Computed values

1. CaLaSn (space group P6$_{3}$/mmc, #194): PBEsol (remark: doubtful: it includes the strain energy of another functional's geometry) mixing enthalpy with respect to P63/mmc La$_{2}$Sn and P63/mmc Ca$_{2}$Sn 19.99 meV per atom